Q: What does DFT-HSE06 give for substitutional silver in silicon (Si) (charge 0, spin 1/2, about Cs symmetry, nucleus: Si with 4 Si at 2.35 to 2.36 Å, 3.78 Å from the atom with the most spin, mean of 4 alike) (remark: not the lowest state that a search found; not HSE06's ground state; may be spin-contaminated; sensitive to the k-mesh; rough, as it's sensitive to the k-mesh; the isotropic part lacks core polarization)?
A: The Fermi-contact hyperfine coupling a for silicon-29 is -20.6 MHz and the ²⁹Si anisotropic HFCC A_aniso (A∥ = A_iso + 2A_aniso) is -4.45 MHz.